Computed values

r2SCAN+rVV10 shifted to the HSE06 gap run on germanium monotelluride (GeTe) [Pnma] finished: calculated E_onset − E_g = 0.65 eV, E_onset (direct absorption, α = 10/μm) = 1.62 eV, α_dir(589 nm) = 31 per μm, limiting efficiency of a 0.5-micrometre-thick solar cell based on the direct absorption spectrum = 10.5 %
r2SCAN shifted to the HSE06 gap run on potassium silver neptunium oxide (K3AgNp2O9) [P-3m1] finished: calculated E_onset − E_g = 0.56 eV, E_onset (direct absorption, α = 10/μm) = 2.76 eV, α_dir(589 nm) = 0.81 per μm, limiting efficiency of a 0.5-micrometre-thick solar cell based on the direct absorption spectrum = 11.4 %
r2SCAN+rVV10 shifted to the HSE06 gap run on AuS2Sb [C2/c] finished: calculated E_onset − E_g = 0.63 eV, E_onset (direct absorption, α = 10/μm) = 2.88 eV, α_dir(589 nm) = 0.40 per μm, limiting efficiency of a 0.5-micrometre-thick solar cell based on the direct absorption spectrum = 14.6 %
r2SCAN+U shifted to the HSE06 gap run on O13P3W2 [P-1] finished: calculated E_onset − E_g = 0.14 eV, E_onset (direct absorption, α = 10/μm) = 4.28 eV, α_dir(589 nm) = 0.00 per μm, limiting efficiency of a 0.5-micrometre-thick solar cell based on the direct absorption spectrum = 8.3 %
r2SCAN+U shifted to the HSE06 gap run on double perovskite CaFeO6Ti2 finished: calculated E_onset − E_g = 0.52 eV, E_onset (direct absorption, α = 10/μm) = 3.61 eV, α_dir(589 nm) = 0.46 per μm, limiting efficiency of a 0.5-micrometre-thick solar cell based on the direct absorption spectrum = 14.4 %
r2SCAN+rVV10 shifted to the HSE06 gap run on manganese scandium indium telluride (MnScInTe3) [Cmcm] finished: calculated E_onset − E_g = 0.28 eV, E_onset (direct absorption, α = 10/μm) = 2.03 eV, α_dir(589 nm) = 14 per μm, limiting efficiency of a 0.5-micrometre-thick solar cell based on the direct absorption spectrum = 24.4 %
r2SCAN+U shifted to the HSE06 gap run on manganese scandium oxide (MnSc3O7) [P21] finished: calculated E_onset − E_g = 0.07 eV, E_onset (direct absorption, α = 10/μm) = 1.90 eV, α_dir(589 nm) = 16 per μm, limiting efficiency of a 0.5-micrometre-thick solar cell based on the direct absorption spectrum = 25.9 %
r2SCAN+rVV10 shifted to the HSE06 gap run on Na3Se8TeTm3 [R-3m] (remark: 4f levels left out) finished: calculated E_onset − E_g = 0.22 eV, E_onset (direct absorption, α = 10/μm) = 2.37 eV, α_dir(589 nm) = 0.00 per μm, limiting efficiency of a 0.5-micrometre-thick solar cell based on the direct absorption spectrum = 16.3 %
r2SCAN shifted to the HSE06 gap + SOC run on lead tin bromide (Pb3SnBr8) [R-3m] finished: calculated E_onset − E_g = 0.44 eV, E_onset (direct absorption, α = 10/μm) = 3.61 eV, α_dir(589 nm) = 0.00 per μm, limiting efficiency of a 0.5-micrometre-thick solar cell based on the direct absorption spectrum = 7.3 %
r2SCAN+rVV10 shifted to the HSE06 gap run on yttrium rhodium bromide (Y6RhBr10) [P-1] finished: calculated E_onset − E_g = 0.10 eV, E_onset (direct absorption, α = 10/μm) = 1.52 eV, α_dir(589 nm) = 13 per μm, limiting efficiency of a 0.5-micrometre-thick solar cell based on the direct absorption spectrum = 11.5 %
r2SCAN+rVV10 shifted to the HSE06 gap run on thallium cerium neptunium sulfide (Tl2Ce2NpS6) [C2/m] finished: calculated E_onset − E_g = 0.10 eV, E_onset (direct absorption, α = 10/μm) = 2.10 eV, limiting efficiency of a 0.5-micrometre-thick solar cell based on the direct absorption spectrum = 14.4 %
r2SCAN shifted to the HSE06 gap run on calcium lanthanum protactinium nitride (Ca2LaPaN4) [P2/m] finished: calculated E_onset − E_g = 0.30 eV, E_onset (direct absorption, α = 10/μm) = 2.91 eV, α_dir(589 nm) = 0.00 per μm, limiting efficiency of a 0.5-micrometre-thick solar cell based on the direct absorption spectrum = 13.4 %